Computed values

Within r²SCAN, an O vacancy with added F near the interface of monoclinic HfO2(001) on amorphous SiO2 (1.5 Å into the monoclinic HfO2 from interface 1) (remark: one site in one model; shallow levels aren't counted) is found to have a most stable charge state for E_F at the valence band maximum of monoclinic HfO2 of 1 e and a defect charge state favoured when the Fermi level sits at the conduction-band minimum of m-HfO2 of -1 e.